DFT results

Compound	Functional	Shortest nearest-neighbour distance across the interface [Å]	Work function difference (CuAl2 minus Mo2N) [eV]
tetragonal CuAl2(211)/tetragonal Mo2N(101) interface	r2SCAN+rVV10	2.56	0.571